* 1T-VS₂, chlorine substituting for sulfur, substituted fraction x = 1/18: HSE06+D3(BJ) (remark: doubtful: it includes the strain energy of another functional's geometry) substitution energy -1.00 eV